DFT results

| Crystal | System | Functional | Remark | Adsorption energy for molecular (undissociated) adsorption, negative if favorable [eV] |
|---|---|---|---|---|
| amorphous SiO2 with 4.1 OH per nm² | MoO2Cl2 adsorbed on a full inhibitor layer of 1,2,4-triazole (bound by triazole + OH* → C2H2N3* + H2O; 3.4 per nm²), less one molecule per cell,, 1.45 nm² cell | ωB97M-V//r2SCAN+rVV10 | not checked against measurements; one patch of a glass that a learned potential made; the slab has a lower form | -1.15 |